DFT results

* In2 Ru3 Zr2 (I4/mmm): r2SCAN theoretical density 9.52 g/cm3, cohesive energy 5.45 eV per atom, Fermi-level density of states 0.166 per eV per atom
* Al5 Cu1 O9 (P-3): r2SCAN modulus of rigidity 151 GPa, elastic modulus 376 GPa
* O9 Si4 Sr1(11-21) surface (P321): r2SCAN surface formation energy 1.1 J/m²
* Ge3 V1 W4(101) surface (I4/mcm): r2SCAN vacuum work function 4.5 eV